{"formula": "second transition state in the aqueous cleavage of the In-P bond of InCl2(H2O)-PH2 (a cluster model of InP) by acid hydrolysis with H3O⁺", "case": "3 further explicit waters, etchant at 1 mol/L, hydrolysis; at this point: In-P breaks", "xc": "ωB97M-V/SMD//B3LYP-D4", "WBI of the In–P bond to the leaving group": 0.09, "central In atomic charge (IAO) [e]": 1.34, "IAO atomic charge on the departing P atom [e]": 0.06}
{"formula": "unsupported 6-cation-layer slab model of the rutile (P42/mnm) SnO₂ (100) surface", "case": "at -2% biaxial strain, bare", "xc": "r2SCAN+rVV10", "remark": "not checked against measurements", "mean Bader charge of the cations in cation layer 1, counted inward from the surface and averaged over the two faces [e]": 2.46, "mean Bader charge of the cations in cation layer 2, counted inward from the surface and averaged over the two faces [e]": 2.60, "mean Bader charge of the cations in cation layer 3, counted inward from the surface and averaged over the two faces [e]": 2.60}
{"formula": "bare Si(100), with buckled dimers (p(2×2))", "case": "reaction ZrCl4 → ZrCl3* + Cl* (dissociative adsorption), 1.18 nm² cell", "xc": "HSE06-D3(BJ)//r2SCAN+rVV10", "remark": "its k-points omit Γ, so the gap may be too wide", "theoretical gap between the highest occupied and lowest unoccupied levels of the unreacted thin slab (surface states included) [eV]": 0.80, "E_HOMO − E_vac of the slab before the reaction step [eV]": -5.50, "pre-reaction slab LUMO (vs. vacuum) [eV]": -4.70, "theoretical E_LUMO − E_HOMO of the thin slab with the products on the surface (surface states counted) [eV]": 0.99}
{"formula": "fluorinated α-Al₂O₃(0001) with 10.2 F/nm²", "case": "reaction Al(CH3)* + F* + CH4(g) → Al(CH3)2* + HF(g) at a top Al atom (originally bonded to 3 F and 3 O), in a rebuilt form of the surface, 1.37 nm² cell", "xc": "rev-vdW-DF2//r2SCAN+rVV10", "remark": "not checked against measurements; a state may be metastable; the starting site has a lower form; the surface has many rebuilt forms, and lower ones may exist", "ΔE_uptake of the ligand [eV]": 3.06}